Simulation summary

| Crystal | Case | Theory | Remark | s-projected atomic spin population (PAW sphere) [electrons] | Atomic p spin population (PAW sphere) [electrons] | d-projected spin population within the atomic PAW sphere [electrons] |
|---|---|---|---|---|---|---|
| InGaZnO$_4$ (amorphous, quench rate = 270 K/ps) | Ga atom (neighbours O at 1.81, 1.83, 1.89 and 1.93 Å; H at 2.04 Å; nearest metal Zn at 3.13 Å; 2.04 Å from the defect) at interstitial H (charge 0; as H on metal; nearest metals Zn at 1.8 Å, Ga at 2.0 Å, Zn at 2.7 Å, In at 3.1 Å and Ga at 3.1 Å) | r2SCAN meta-GGA | a learned potential made the glass; the structure isn't a minimum in HSE06; this form is never the stable one in HSE06 | -0.008 | -0.004 | 0.012 |